Simulation summary

tetragonal Ti2Zr2AsSb [I4mm] | r²SCAN | formation energy: -0.90 eV/atom